[PBEsol] FePdSb (P4/nmm), spins up-up-down-down: density of states within about 0.4 eV of the Fermi level = 0.803 states/eV per atom, largest spin moment on one atom = 2.361 μB, energy relative to the parallel start = 38.03 meV per Fe atom
[OFR2] Nb₁₁Ta (Cmmm), external pressure of 6 GPa: density of states within about 0.4 eV of the Fermi level = 1.389 states/eV per atom
[r2SCAN] Sn₂Si₄C₃Ge₃ (Pmm2): density of states within about 0.4 eV of the Fermi level = 0.040 states/eV per atom
[N12] Cu2SnTe3 (Cc), -3% uniaxial strain along [001]: density of states within about 0.4 eV of the Fermi level = 0.240 states/eV per atom
[r2SCAN] MoWIr₆Ge₈ (R3), external pressure of 16 GPa: density of states within about 0.4 eV of the Fermi level = 0.479 states/eV per atom
[PBEsol] MgMnSe₂ (P4/mmm), external pressure of 2.5 GPa (remark: not the ground state): density of states within about 0.4 eV of the Fermi level = 0.299 states/eV per atom, spin polarisation near the Fermi level = -2.89 %, largest spin moment on one atom = 4.127 μB, magnetocrystalline anisotropy (positive for an easy axis) = -0.011 meV/atom, magnetocrystalline anisotropy per volume (positive for an easy axis) = -0.095 MJ/m³, orbital moment of the most magnetic element = 0.019 μB
[PBEsol] VFePd₄ (Cmmm) (remark: doubtful): density of states within about 0.4 eV of the Fermi level = 0.794 states/eV per atom, shear modulus (Hill average) = 84.33 GPa, Young's modulus (Hill average) = 221.3 GPa, largest spin moment on one atom = 2.755 μB, Poisson's ratio (Hill average) = 0.312, longitudinal speed of sound in a polycrystal = 5.369 km/s
[PBEsol] Sr₄Mg₄SnSb₃ (Pm): density of states within about 0.4 eV of the Fermi level = 0.467 states/eV per atom
[PBEsol] La₂AgSb₂O (C2/m): density of states within about 0.4 eV of the Fermi level = 0.174 states/eV per atom
[r2SCAN] Zr₅Ge₃ (P6₃/mcm), external pressure of 12 GPa: density of states within about 0.4 eV of the Fermi level = 0.446 states/eV per atom
[LDA (VWN)] Hf₄Ir₃RhPt₄Zn₄ (P4̄3m): density of states within about 0.4 eV of the Fermi level = 0.538 states/eV per atom
[HSE06] TaNb2MoW12 (Fmmm), at 4 GPa: density of states within about 0.4 eV of the Fermi level = 0.328 states/eV per atom
[PBEsol] HfV₈Mo₂W (P3m1), external pressure of 2.5 GPa: density of states within about 0.4 eV of the Fermi level = 0.781 states/eV per atom
[LDA] Pd₃Te₈ (R3̄), external pressure of 4 GPa: density of states within about 0.4 eV of the Fermi level = 0.501 states/eV per atom
[MS1] Ir₆SnGe (I4̄2m): density of states within about 0.4 eV of the Fermi level = 0.665 states/eV per atom
[PBEsol] PuAl3 (R-3m) (remark: not the ground state): density of states within about 0.4 eV of the Fermi level = 1.671 states/eV per atom, spin polarisation near the Fermi level = 72.41 %, largest spin moment on one atom = 4.802 μB
[GFN1-xTB (tight binding)] Nb4GaS8 (F-43m), at 4 GPa: density of states within about 0.4 eV of the Fermi level = 0.845 states/eV per atom
[PBEsol] Sc₃Ti₃FeBiSb (P6̄): density of states within about 0.4 eV of the Fermi level = 1.098 states/eV per atom, spin polarisation near the Fermi level = 4.54 %, largest spin moment on one atom = 0.904 μB
[revTPSS] SrCa₂CuSi₂O₈ (P3̄m1): density of states within about 0.4 eV of the Fermi level = 0.180 states/eV per atom, spin polarisation near the Fermi level = -99.76 %, largest spin moment on one atom = 0.712 μB
[r²SCAN+SOC] SrCaPd₂CuGe₃ (P1): density of states within about 0.4 eV of the Fermi level = 0.507 states/eV per atom
[GFN1-xTB (tight binding)] CGe₁₃Si₂ (P3m1), +1% (0001) biaxial strain: density of states within about 0.4 eV of the Fermi level = 0.135 states/eV per atom, energy relative to the unstrained cell = 2.263 meV/atom, mean in-plane stress, positive in tension = 1.543 GPa
[r2SCAN] Cd₂HfZrN₄ (Imma), ordered, space group Imma, 62% unlike pairs: density of states within about 0.4 eV of the Fermi level = 0.090 states/eV per atom, energy relative to the P2/m order = 112.5 meV/atom
[r2SCAN] V3Mn2ReCo3Pt3 (P-1), +0.75% biaxial strain in the (100) plane (remark: doubtful): density of states within about 0.4 eV of the Fermi level = 0.710 states/eV per atom, spin polarisation near the Fermi level = -39.09 %, largest spin moment on one atom = 3.589 μB, energy relative to the unstrained cell = 1.797 meV/atom, mean in-plane stress, positive in tension = 2.730 GPa
[HSE06+D3(BJ)] NbS₂ (niobium(IV) sulfide) (P6₃/mmc): density of states within about 0.4 eV of the Fermi level = 0.465 states/eV per atom
[SCAN+rVV10] TiAlRu (Pmma): density of states within about 0.4 eV of the Fermi level = 0.607 states/eV per atom
[r2SCAN] Rh₄CoPtAl₆ (P4/mmm): density of states within about 0.4 eV of the Fermi level = 0.287 states/eV per atom, spin polarisation near the Fermi level = 10.51 %, largest spin moment on one atom = 0.632 μB
[HISS] ZrTi3B2 (P1), P1 order with 46% unlike pairs: density of states within about 0.4 eV of the Fermi level = 0.431 states/eV per atom
[PBEsol] BaSrZrTaO₆ (P4/nmm): density of states within about 0.4 eV of the Fermi level = 0.189 states/eV per atom, highest zone-centre vibration of the computed cell = 796.9 cm⁻¹, energy relative to the F-43m order = -3.408 meV/atom
[PBEsol] InB₆N₄As₃ (Imm2), -1.6% (010) biaxial strain: density of states within about 0.4 eV of the Fermi level = 0.081 states/eV per atom, energy relative to the unstrained cell = 7.868 meV/atom, mean in-plane stress, positive in tension = -7.737 GPa
[HSE06] Mn₂Ga₂AlIn (Cm): density of states within about 0.4 eV of the Fermi level = 0.322 states/eV per atom, spin polarisation near the Fermi level = -5.70 %, largest spin moment on one atom = 3.445 μB
[HSE06] Ta₂Co₉Ni (P4/mmm): density of states within about 0.4 eV of the Fermi level = 0.266 states/eV per atom, spin polarisation near the Fermi level = 37.90 %, largest spin moment on one atom = 1.677 μB
[r2SCAN] Nb₄TiC₃ (P6₃/mmc): density of states within about 0.4 eV of the Fermi level = 0.621 states/eV per atom